W(110) precovered with 0.5 ML O in threefold hollow sites (2×1), with 7.1 Cl/nm² then adsorbed, 1.13 nm² cell by r2SCAN+rVV10 (remark: a rebuilt layer, which a real surface needn't reach; from a provisional projection) → mean ICOHP before surface modification of the W–O and W–W backbonds that stay unbroken (surface W that binds 1 of the added Cl atoms) -2.60 eV, ⟨ICOHP⟩ after modification (intact back bonds to O and W, surface W with 1 added Cl) -2.40 eV